DFT results

Formula & System & Method & Remark & log₁₀ of the net reaction rate per surface site (s⁻¹) at 150 °C, side reactions ignored & log₁₀ of the net reaction rate per surface site (s⁻¹) at 250 °C, side reactions ignored & log₁₀ of the net reaction rate per surface site (s⁻¹) at 350 °C, side reactions ignored & log₁₀ of the net reaction rate per surface site (s⁻¹) at 450 °C, side reactions ignored \\
\hline
clean TiN(100) & reaction C5H13O2Si* + H2O → C5H14O3Si + H* at a full inhibitor layer of trimethoxy(propyl)silane (bound by Si(nPr)(OMe)3 → SiC5H13O2* + CH3O*; 1.7 per nm²), cell footprint 1.78 nm², gas pressure set to 10 Pa & transition-state theory on r2SCAN+rVV10 & this method missed its lab check on layers' densities and losses; its electronic state is in doubt; other bonds change too & -10.6 & -8.4 & -6.9 & -5.8 \\